Calculated properties

Crystal  Symmetry  Functional  C11 [GPa]  C12 [GPa]  C13 [GPa]  C33 [GPa]  C44 [GPa]  C14 [GPa]
InYTeSe  R3m  r2SCAN+rVV10  59.5  20.4  20.2  49.8  14.6  -1.8